Simulation summary

1. orthorhombic LaCuMg<sub>2</sub>S<sub>4</sub> (Cmcm), conduction electrons: r2SCAN + spin-orbit coupling maximum PF/τ at room temperature 3.0 ×10¹⁰ W/(m K² s), maximum PF/τ at 600 K 7.6 ×10¹⁰ W/(m K² s), maximum PF/τ at 900 K 12 ×10¹⁰ W/(m K² s)
2. triclinic Sr<sub>4</sub>Hf<sub>3</sub>ZrO<sub>12</sub> (P-1), conduction electrons: r2SCAN + spin-orbit coupling Seebeck coefficient at room temperature and a carrier concentration of 1e+18 cm⁻³ -488 μV K⁻¹, Seebeck coefficient at room temperature and a carrier concentration of 1e+19 cm⁻³ -298 μV K⁻¹, Seebeck coefficient at room temperature and a carrier concentration of 1e+20 cm⁻³ -148 μV K⁻¹, Seebeck coefficient at room temperature and a carrier concentration of 1e+21 cm⁻³ -54 μV K⁻¹
3. orthorhombic RuOCl<sub>2</sub> (Immm), T/K = 600: r2SCAN+rVV10 (remark: These force constants put the top of the spectrum at 860 cm⁻¹, where frozen waves give 912, so the fit is doubtful) frequency at 50% cumulative lattice thermal conductivity 97 cm-1, frequency at 90% cumulative lattice thermal conductivity 348 cm-1
4. ZnGa2O4 (Imma): r²SCAN largest ω<sub>LO</sub> among the polar modes 722 cm-1